DFT results

1. CH$_{3}$NHCH$_{2}$* ⟶ CH$_{3}$NHCH* + H* at the Si-terminated (011) facet of RhSi (MnP structure type, lattice constants b < a < c): rev-vdW-DF2 carbon-hydrogen distance in the activated complex (bond being broken) 1.51 Å, ν$_{imag}$ of the transition state (magnitude, slab frozen) 504 cm^-1, transition-state net Bader charge of the adsorbate -0.40 e, ZPE(TS) − ZPE(reactant state) -0.19 eV
2. BH$_{2}$ adsorbed on Rh(111) already carrying 7.0 Cl adatoms per square nanometre, surface cell area 1.01 nm²: RPBE//rev-vdW-DF2 (remark: the same calculation in rev-vdW-DF2 missed its lab check on clean surfaces) formation energy w.r.t. BH$_{3}$(g) + H$_{2}$(g) -0.91 eV, change in adsorption energy relative to the clean surface (positive = weaker binding) 0.92 eV